{"compound": "ScFe₄Si₂", "space_group": "Pnnm", "method": "r²SCAN", "plasma frequency [eV]": 2.36, "rms Fermi velocity [×10⁵ m/s]": 2.34, "resistivity times mean free path [×10⁻¹⁶ Ω m²]": 22.3, "lowest plasma frequency [eV]": 1.67, "highest plasma frequency [eV]": 2.94, "resistivity times mean free path along best axis [×10⁻¹⁶ Ω m²]": 14.6}